{"formula": "InP containing 1×10¹⁴ Cd atoms/cm³ and strained by +0.52%", "xc": "effective-mass theory with HSE06 parameters and dopant level, in ionisation statistics", "dopant freeze-out temperature [K]": 58.3}